ordered Ga0.8Al0.2P0.8As0.2 in Imm2, No. 44, -0.8% biaxial strain in the (010) plane | DFT (PBEsol) | elastic strain energy 1.465 meV/atom | average in-plane stress (σ_xx + σ_yy)/2 (tensile > 0) -1.429 GPa